Simulation summary

adsorbate-free TiN(100) versus a-Si3N4 with coverages of 4.3 NH2 nm⁻² and 4.3 NH nm⁻², initial uptake of TiBr4 with no inhibitor, precursor at 10 Pa | transition-state theory on r²SCAN+rVV10 (no better than guessing on published processes) (remark: this method missed its lab check on sticking probabilities; first steps on ideal surfaces, not a film's selectivity; one patch of a glass that a learned potential made; the slab has a lower form; this approach missed its lab check on selectivity; uptake on TiN(100) may be too high) | log10(rate on TiN(100) / rate on Si3N4) at 250 °C: 0.3 | log10(rate on TiN(100) / rate on Si3N4) at 400 °C: 1.1 | log10(rate on TiN(100) / rate on Si3N4) at 550 °C: 1.6